Calculated properties

| Formula | Functional | Remark | Energy of the proposed path's top above the separately adsorbed reactants [eV] |
|---|---|---|---|
| the reaction MoO2(NH2)Br* + H* → MoO2(NH2)* + HBr* on Mo/N-terminated β-Mo2N(001) | rev-vdW-DF2 | this method missed its lab check; the program warned about an electronic state; probably too high; no saddle, and the path may rise further; the top lies below the separated reactants or products | 2.21 |
| the reaction IrH* + H* → Ir* + H2* on Ir(111) | r²SCAN+rVV10//rev-vdW-DF2 | the same calculation in rev-vdW-DF2 missed its lab check; probably too high; no saddle, and the path may rise further; the top lies below the separated reactants or products | 1.23 |
| reaction HI* + O* → OH* + I* on Si-terminated MnP-type RhSi(011) (axes b < a < c) | r²SCAN+rVV10//rev-vdW-DF2 | the same calculation in rev-vdW-DF2 missed its lab check; probably too high; no saddle, as the path falls straight to the products; the top lies below the separated reactants or products | -0.02 |
| the reaction TiHCpCl2* + H* → TiCpCl2* + H2* on Al-terminated Al3Ti(110) | rev-vdW-DF2 | this method missed its lab check; no saddle, and the path may rise further | 0.79 |